monoclinic ScBiSb2Se2Te4 (Pm) by PBEsol (remark: doubtful: it includes the strain energy of another functional's geometry) → energy of mixing from BiSb3Se2Te4 and BiSc3Se2Te4 in the P1 structure -13.39 meV/atom